DFT results

- Cl6 Mn2 Pb1 (11-20) (P-31m), 9.7 Å film: DFT-PBEsol magnetic moment 1.1 μB per atom
- Fe3PtNi4 (R-3m), neutral Fe vacancy, 32-atom cell: DFT-PBEsol density of states within about 0.4 eV of the Fermi level 1.065 states/eV per atom, spin polarisation near the Fermi level -51.39 %, net spin moment of the cell 41.16 μB, largest spin moment on one atom 2.756 μB
- C2 N3 Nb2 Ti3 (I4/mmm), P on the N site (PN) (next to 2 Nb and 4 Ti), 1 in 15: SevenNet-l3i5 (machine-learned potential) substitution energy 1.8 eV
- Al1 As4 In5 N2 (P3m1), Sn on the As site (SnAs) (site 1 of 4), 1 in 12: DFT-HSE06 substitution energy 1.8 eV
- Pb1 S3 Sr2 (C2/c): SevenNet-l3i5 (machine-learned potential) elastic Debye temperature 259.9 K
- BaSr2Fe2Si4O14 (C2): MACE-MPA-0 (machine-learned potential) volume 13 Å³ per atom
- Cd1 S2 Se2 Zn3 (P-4m2), neutral vacant Zn site (VZn) (next to 4 Se), 32-atom cell, from the pure elements: PET-OMAD-S+D3(BJ) (machine-learned potential) formation energy 3.2 eV
- Pd5 Sn1 Te2, neutral vacant Pd site (VPd) (10-fold site) in a sheet, 32-atom cell, from the pure elements: PET-OMAD-S (machine-learned potential) formation energy 1.2 eV
- Mo1 Nb1 (110) (Pm-3m), 11.3 Å film: DFT-r2SCAN surface energy 2.7 J/m²
- YTi2Al4 (I4/mmm), (100) surface, 3.4 Å film: BLYP (remark: doubtful: it includes the strain energy of another functional's geometry) surface energy 1.2 J/m²
- Co1 V3 (Pm-3n), Nb on the Co site (Nb_Co), 1 in 8: DFT-PBEsol density of states within about 0.4 eV of the Fermi level 1.036 states/eV per atom
- P3 Ti5 (P6₃/mcm), neutral Ti-on-P antisite defect (TiP), 32-atom cell, P-rich: DFT-r2SCAN formation energy 5.7 eV